First-principles data

According to DFT-HSE06, AgCu4 (space group I4/m) has a density of states within about 0.2 eV of the Fermi level of 0.232 states/eV per atom.